r2SCAN meta-GGA run on Ag4Au5Cu (space group P2/m) finished: Debye characteristic temperature from elastic data = 152.0 K
PET-OMat-S (machine-learned potential) run on In6AsSb5 (space group Pmm2) finished: Debye characteristic temperature from elastic data = 188.2 K
r2SCAN meta-GGA run on NaCrTe2 (space group P-3m1) finished: Debye characteristic temperature from elastic data = 241.8 K
PET-OMAD-S (machine-learned potential) run on SnGeSi4 (space group Cm) finished: Debye characteristic temperature from elastic data = 373.8 K
DFT (PBEsol) run on Lu6TeO12 (space group R-3) finished: Debye characteristic temperature from elastic data = 405.6 K
DFT (PBEsol) run on EuI3O9 (space group P21/c) finished: Debye characteristic temperature from elastic data = 285.0 K
EAM (force field) run on Ti3Mo (space group Cmcm) finished: Debye characteristic temperature from elastic data = 391.6 K; vs experimental value: Ti0.75Mo0.25 (alloy, bcc (β), Im-3m): Debye temperature = 320 K (calorimetric, low-temperature specific heat)
DFT (PBEsol) run on CaCu2Ga (space group R-3m), lattice fixed to that of CaCu2Al finished: Debye characteristic temperature from elastic data = 308.4 K
MACE-MPA-0 (machine-learned potential) run on ordered Ga0.2Al0.8As0.2Sb0.8 (space group Cm) finished: Debye characteristic temperature from elastic data = 269.2 K
HSE06 hybrid DFT run on BaIn2 (space group Imma) finished: Debye characteristic temperature from elastic data = 210.1 K
r2SCAN meta-GGA run on KGaSnS4 (space group I-4) finished: Debye characteristic temperature from elastic data = 210.2 K
r2SCAN meta-GGA run on MnWP2 (space group P63/mmc) (remark: doubtful) finished: Debye characteristic temperature from elastic data = 497.5 K
DFT (PBEsol) run on SrLa2Se2F4 (space group I4/mmm) finished: Debye characteristic temperature from elastic data = 340.0 K
HSE06 hybrid DFT run on Ca2Se3 (space group P-1) finished: Debye characteristic temperature from elastic data = 248.7 K
HISS run on ordered Cs0.5K0.5MgSb0.75As0.25 (space group I4mm) finished: Debye characteristic temperature from elastic data = 192.2 K
DFT (PBEsol) run on LiYbO2 (lithium ytterbium oxide) (space group R-3m) finished: Debye characteristic temperature from elastic data = 376.6 K